According to r2SCAN+rVV10, the magnesium gallium selenide Mg3Ga2Se6 in R3 has a density of 3.98 g/cm³, an energy above competing phases of 52 meV/atom and a cohesive energy of 3.58 eV/atom.
At the DFT (r2SCAN) level, HoPt in Pnma shows a density of 13.93 g/cm³, an energy above competing phases of -95 meV/atom and a states at Fermi level of 0.52 per eV per atom.
According to r2SCAN+rVV10, ordered Mg0.25Zn0.75S in I-42m has a density of 3.60 g/cm³, an energy above competing phases of 24 meV/atom and a cohesive energy of 3.52 eV/atom.
According to DFT (r2SCAN), the thorium nitride Th4N in Pm-3m has a density of 11.89 g/cm³, an energy above competing phases of 28 meV/atom, a cohesive energy of 6.37 eV/atom and a states at Fermi level of 0.83 per eV per atom.
At the DFT (r2SCAN) level, CuMg3O4 in Pm-3m shows a density of 4.50 g/cm³, an energy above competing phases of 30 meV/atom and a cohesive energy of 4.94 eV/atom.
According to vdW-DF-cx, Ag2CdSiSe2S2 in C2 has a density of 5.15 g/cm³ and an energy above competing phases of 47 meV/atom.
At the DFT (r2SCAN) level, the holmium iron germanide HoFe4Ge2 in P42/mnm shows a density of 8.41 g/cm³, an energy above competing phases of 65 meV/atom and a states at Fermi level of 0.50 per eV per atom.
At the DFT (r2SCAN) level, CdSc2S4 in Fd-3m shows a density of 3.52 g/cm³, an energy above competing phases of -22 meV/atom and a cohesive energy of 4.80 eV/atom.
At the DFT (r2SCAN) level, Ga2GeMgN4 in Pmn21 shows a density of 5.26 g/cm³, an energy above competing phases of 4 meV/atom and a cohesive energy of 4.49 eV/atom.
At the DFT (r2SCAN) level, CoIr3 in I4/mmm shows a density of 19.46 g/cm³, an energy above competing phases of 3 meV/atom, a cohesive energy of 6.52 eV/atom and a states at Fermi level of 0.73 per eV per atom.
According to DFT (r2SCAN), Li5BiO5 in C2/m has a density of 4.65 g/cm³, an energy above competing phases of 0 meV/atom and a cohesive energy of 3.99 eV/atom.
According to vdW-DF3-opt2, Mg4ZnO5 in I4/m has a density of 4.23 g/cm³ and an energy above competing phases of 20 meV/atom.
At the r2SCAN+U level, GaCrTeO6 in P42nm shows a density of 6.12 g/cm³ and an energy above competing phases of 0 meV/atom.
At the r2SCAN+rVV10 level, chalcopyrite As2BeGe shows a density of 4.90 g/cm³, an energy above competing phases of -66 meV/atom and a cohesive energy of 3.76 eV/atom.
At the DFT (r2SCAN) level, TaRu3 in Pm-3m shows a density of 13.86 g/cm³, an energy above competing phases of 66 meV/atom, a cohesive energy of 6.89 eV/atom and a states at Fermi level of 1.02 per eV per atom.
According to DFT (r2SCAN), the Lu-Ru compound Lu2Ru in I4/mcm has a density of 11.16 g/cm³, an energy above competing phases of 26 meV/atom, a cohesive energy of 5.40 eV/atom and a states at Fermi level of 0.49 per eV per atom.
At the r2SCAN+rVV10 level, the tin telluride Sn5Te6 in R-3m shows a density of 6.45 g/cm³, an energy above competing phases of -2 meV/atom, a cohesive energy of 3.21 eV/atom and a states at Fermi level of 0.42 per eV per atom.
According to DFT (r2SCAN), the lanthanum yttrium germanide LaY2Ge4 in Immm has a density of 6.21 g/cm³, an energy above competing phases of 24 meV/atom and a states at Fermi level of 0.40 per eV per atom.
According to DFT (r2SCAN), the sodium hafnium oxide Na6Hf2O7 in P-1 has a density of 5.21 g/cm³, an energy above competing phases of 12 meV/atom and a cohesive energy of 5.14 eV/atom.
According to DFT (r2SCAN), Ge2O5Sr in Pbam has a density of 5.60 g/cm³, an energy above competing phases of 42 meV/atom and a cohesive energy of 5.19 eV/atom.
At the DFT (r2SCAN) level, ScHf3Si4 in Pm shows a density of 8.40 g/cm³, an energy above competing phases of 13 meV/atom, a cohesive energy of 6.10 eV/atom and a states at Fermi level of 0.41 per eV per atom.
According to r2SCAN+U+rVV10, CrI3 in P63/mcm has a density of 5.05 g/cm³ and an energy above competing phases of 37 meV/atom. Experiment gives CrI3 (hexagonal) a density of 5.32 g/cm³.
At the DFT (r2SCAN) level, Zr2TlC in P63/mmc shows a density of 8.93 g/cm³, an energy above competing phases of -63 meV/atom, a cohesive energy of 6.02 eV/atom and a states at Fermi level of 0.28 per eV per atom. When Zr2TlC (P63/mmc) is measured, the density is 9.17 g/cm³ (M2AX (211 MAX phase), theoretical density from lattice parameters).
At the r2SCAN+rVV10 level, GeK2Se3 in P-1 shows a density of 3.49 g/cm³, an energy above competing phases of -10 meV/atom and a cohesive energy of 3.34 eV/atom. When it is measured, the density is 3.48 g/cm³ (triclinic, directly measured density).